Computed values

Within PET-OMAD-S (machine-learned potential), B2NP (R-3m) is found to have a minimum optical phonon frequency ω_min at the Γ point (imaginary modes negative) of -704.5 cm-1.

rock-salt LiH (+1.5% strain applied along the [110] axis) was studied in r²SCAN, where its minimum optical phonon frequency ω_min at the Γ point (imaginary modes negative) equals 571.8 cm-1.

CuPt-ordered In2PAs ((0001) biaxial strain, ε = +1%) was studied in GFN1-xTB (tight binding), where its minimum optical phonon frequency ω_min at the Γ point (imaginary modes negative) equals 30.16 cm-1.

Within GGA-PBE, MoAg (Cmmm) (-2.4% strain applied along the [100] axis) is found to have a minimum optical phonon frequency ω_min at the Γ point (imaginary modes negative) of 46.42 cm-1.

Within GGA-PBEsol, chalcopyrite MgSiSb2 is found to have a minimum optical phonon frequency ω_min at the Γ point (imaginary modes negative) of 42.87 cm-1.

Within SevenNet-l3i5 (machine-learned potential), Hf4CrCN4 (R3m) is found to have a minimum optical phonon frequency ω_min at the Γ point (imaginary modes negative) of 54.18 cm-1.

Hf2ZrS6 (C2/m) (-1.5% biaxial strain in the (001) plane) was studied in PBE+D3(BJ), where its minimum optical phonon frequency ω_min at the Γ point (imaginary modes negative) equals 55.36 cm-1.

Within GGA-PBE, cubic BaTiO3 (Pm-3m) is found to have a minimum optical phonon frequency ω_min at the Γ point (imaginary modes negative) of -268.2 cm-1.

ZnBi2TiO6 (R3) was studied in MACE-MPA-0 (machine-learned potential), where its minimum optical phonon frequency ω_min at the Γ point (imaginary modes negative) equals 80.21 cm-1.

Ge7Si3 (R3m) was studied in PET-OMat-S (machine-learned potential), where its minimum optical phonon frequency ω_min at the Γ point (imaginary modes negative) equals 49.05 cm-1.

Within GGA-PBEsol, CuAu-ordered InGaSb2 (P-4m2) (-2% biaxial strain in the (001) plane) is found to have a minimum optical phonon frequency ω_min at the Γ point (imaginary modes negative) of 38.73 cm-1.

Within GGA-PBEsol, In5PAs4 (I-4) ((001) biaxial strain, ε = +2%) is found to have a minimum optical phonon frequency ω_min at the Γ point (imaginary modes negative) of 58.98 cm-1.

CdZnSSe (P3m1) was studied in PET-OMat-S (machine-learned potential), where its minimum optical phonon frequency ω_min at the Γ point (imaginary modes negative) equals 48.23 cm-1.

Within GGA-PBE, InGa2P3 (P3m1) is found to have a minimum optical phonon frequency ω_min at the Γ point (imaginary modes negative) of 57.21 cm-1.

Nb3WNi4Si4 (Pm) was studied in MACE-MPA-0 (machine-learned potential), where its minimum optical phonon frequency ω_min at the Γ point (imaginary modes negative) equals 100.1 cm-1.

Within PET-OMat-S (machine-learned potential), Pt2GeSi (Pm) is found to have a minimum optical phonon frequency ω_min at the Γ point (imaginary modes negative) of 59.26 cm-1.

PdPt3Si4 (I4mm) was studied in MACE-MPA-0 (machine-learned potential), where its minimum optical phonon frequency ω_min at the Γ point (imaginary modes negative) equals 69.04 cm-1.

Within GGA-PBE, SrMgS2 (R-3m) is found to have a minimum optical phonon frequency ω_min at the Γ point (imaginary modes negative) of 128.7 cm-1, a relative permittivity εr (electronic contribution, averaged over directions) of 5.188, a directionally averaged long-wavelength refractive index of 2.278 and an optical birefringence (extraordinary minus ordinary) of 0.020.

Na2Be2O3 (P21/c) (+2.25% [001]/[010] shear strain) was studied in r²SCAN, where its minimum optical phonon frequency ω_min at the Γ point (imaginary modes negative) equals 97.88 cm-1.

Within GFN1-xTB (tight binding), TiO2(B) (under 2 GPa) is found to have a minimum optical phonon frequency ω_min at the Γ point (imaginary modes negative) of 108.0 cm-1.

Within GGA-PBE, Ti2HfCN2 (P-3m1) is found to have a minimum optical phonon frequency ω_min at the Γ point (imaginary modes negative) of 125.1 cm-1.

TaNb3C4 (C2/m) was studied in PET-OMat-S (machine-learned potential), where its minimum optical phonon frequency ω_min at the Γ point (imaginary modes negative) equals 89.42 cm-1.

Al2AsSb (P-4m2) was studied in r²SCAN, where its minimum optical phonon frequency ω_min at the Γ point (imaginary modes negative) equals 87.66 cm-1.

AgIn (P4/mmm) ((001) biaxial strain, ε = +3.6%) was studied in GGA-PBE, where its minimum optical phonon frequency ω_min at the Γ point (imaginary modes negative) equals 78.54 cm-1.